{"formula": "wurtzite indium(III) nitride", "case": "Mn on the In site (Mn(In))", "xc": "DD-RSH-CAM", "remark": "an unsure finite-size correction; a less sure level; less sure for a partly filled d or f shell; a charge may not be stable; this method missed its lab check", "charge-state transition level (+/2+) referenced to the VBM [eV]": 0.14, "charge-state transition level (+/2+) under the CBM [eV]": 0.54}
{"formula": "diamond-cubic Ge", "sg": "Fd-3m", "case": "vacancy of Ge next to a vacancy of Ge, in its lowest form at each charge", "xc": "DD-r²SCAN", "remark": "the spin is unsure", "charge-state transition level (2−/0) referenced to the VBM [eV]": 0.13, "pressure coefficient of ε(0/-2) − E_V [meV/GPa]": -8, "d[E_C − ε(0/-2)]/dP [meV/GPa]": 57}